Computed values

Within DFT-r2SCAN, a neutral missing Ge atom (site 3 of 3) in tetragonal Y2Pt3PdGe4 (space group #115) (30-atom supercell, referenced to the pure elements) is found to have an energy of formation of 2.22 eV. Neutral antisite Se on the Te sublattice in monoclinic Sn3TeSe3 (space group #11) (28 atoms per supercell) was studied in BEEF-vdW, where its density of states within about 0.4 eV of the Fermi energy equals 0.366 states/eV per atom. Zn substituting for Al in Ti3AlC (space group Pm-3m) (1 in 8) was studied in DFT-r2SCAN, where its unit cell dimension a equals 4.165 Å, its mean dopant–neighbour distance over the 12 closest atoms equals 2.939 Å and its volumetric strain based on volume per atom equals -0.169 %. monoclinic Sc8Te3Se9 (space group #5) was studied in MACE-MPA-0 (machine-learned potential), where its formation energy from the elements equals -1.59 eV/atom. Within DFT-r2SCAN, the (11-20) facet of trigonal MgCrF6 (space group #149) (4.8 Å thin film) is found to have a surface energy σ of 0.37 J/m2. Within DFT-PBEsol, tetragonal TiSnO4 (space group #109) is found to have a harmonic average of the effective mass of holes over crystal directions of 1.768 m0 and a mixing enthalpy with respect to P42/mnm SnO2 and P42/mnm TiO2 of 44.65 meV atom⁻¹. Within r2SCAN+SOC, orthorhombic BaPtZn3 (space group #36) is found to have a density of states within about 0.2 eV of the Fermi energy of 0.496 states/eV per atom. monoclinic Tl2HgBr4 (space group #12) was studied in HSEsol, where its calculated E_gap equals 2.81 eV. The (110) facet of tetragonal PtCu2 (space group #141) (7.8 Å thin film) was studied in DFT-PBEsol, where its surface energy σ equals 2.13 J/m2. Au substituting for Zn (site 1 of 3) in YbZn11 (space group I41/amd) (1 in 22) was studied in MS1 (remark: doubtful: it includes the strain energy of another functional's geometry), where its energy of substitution equals -0.74 eV. orthorhombic Ti2TaVO8 (space group #44) was studied in DFT (LDA) (remark: doubtful: it includes the strain energy of another functional's geometry), where its formation energy from the elements equals -3.26 eV/atom. Within DFT-r2SCAN, the (010) surface of AuCuF6 (space group P21/c) (11.0 Å film) is found to have a surface energy σ of 0.50 J/m2.